First-principles data

Calculations on a surface Hf atom (bonded to 6 O, and to O of the adsorbate; 1.1 Å below the adsorbate-free surface's top heavy atom) beside the adsorbed product of the step O-H* + Ti(OiPr)4 → O-Ti(OiPr)3* + iPrOH on hydroxylated monoclinic HfO2(001), with 7.6 bridging OH per nm² (coverage 0.95 per nm²) with HSE06 ΔSCF on r2SCAN+rVV10 geometries (remark: its lab check passed, but had no case like this; its calibration, in a metal, may not carry over; the product may have lower forms; less sure for a transition metal in a compound) yield a Hf 4f7/2 binding energy (referenced to the vacuum level of the adsorbate-free surface, calibrated to one measured line) of 21.26 eV.